First-principles data

Task: estimate the PBEsol result for tetragonal BaZrN₂ in P4/nmm (at 16 GPa) (remark: doubtful).
Answer: static dielectric constant 28.1